DFT results

1. Ti4NbN4 (space group I4/m, #87), (100)-oriented surface, d_slab = 13.3 Å: PBEsol surface energy 2.52 J/m²
2. Y3RhPd2In2Sn (space group Amm2), (010) surface, 13.2 Å film: HSE06 (remark: doubtful: it includes the strain energy of another functional's geometry) surface energy 1.38 J/m²